Calculated properties

r²SCAN predicts that Bi incorporated on the Sb sublattice (site 2 of 2) in ordered AlAs0.4Sb0.6 in Cm, No. 8 (1-in-9 replacement) has a computed widest gap in the density of states around E_F of 1.005 eV and a computed ε(lowest unoccupied) − ε(highest occupied) of 1.005 eV. r²SCAN predicts that TiNbSi4 (110) in F222, No. 22 (8.3 Å thin film) has a workfunction of 4.23 eV.